Calculated properties

| compound | symmetry | system | functional | result |
|---|---|---|---|---|
| HgTe | F-43m | +4.5% shear strain between [110] and [001] | Stillinger-Weber (force field) | strain energy 3.736 meV atom⁻¹; shear stress component 0.770 GPa |
| sodium tantalum niobium oxide Na$_{2}$TaNbO$_{6}$ | R3 | uniaxially strained by -0.75% along [0001] | PBE | strain energy 0.367 meV atom⁻¹; applied uniaxial stress (σ > 0 for tension) -1.291 GPa |